cubic Ti$_6$Ni$_7$Ga$_{16}$ in Fm$\bar{3}$m
functional: DFT-r2SCAN
total magnetic moment per atom: 0.0 μB per atom

monoclinic TbMg$_4$O(BO$_3$)$_3$ in Cm
functional: DFT-r2SCAN
D$_{calc}$: 4.09 g/cm^3
E$_{compound}$ − E$_{competing}$ phases: 47 meV atom⁻¹

tetragonal ZnGa$_2$SiAs$_4$ in I$\bar{4}$2m
functional: DFT-HSE06
theoretical E$_g$ (direct): 1.62 eV
theoretical band gap including spin-orbit coupling: 1.53 eV
D$_{calc}$: 4.96 g/cm^3
E$_{compound}$ − E$_{competing}$ phases: 1 meV atom⁻¹

Ti5VC3 in C2/m, (101) surface
functional: DFT-r2SCAN
workfunction: 3.7 eV

triclinic Cu$_{12}$OsO$_4$(PO$_4$)$_3$ in P1
functional: DFT-r2SCAN
D$_{calc}$: 5.91 g/cm^3
E$_{compound}$ − E$_{competing}$ phases: 142 meV atom⁻¹
cohesive energy: 4.52 eV per atom

orthorhombic Sc$_2$SbSe in Pmmn, (001) slab
functional: r2SCAN+rVV10
E$_{surf}$: 0.9 J m⁻²

monoclinic Co$_3$Ni$_8$ in C2/m, (31$\bar{2}$) slab
functional: DFT-r2SCAN
workfunction: 5.0 eV

cubic Hf$_6$Pd$_7$Al$_{16}$ in Fm$\bar{3}$m, (110) slab
functional: DFT-r2SCAN
E$_{surf}$: 1.8 J m⁻²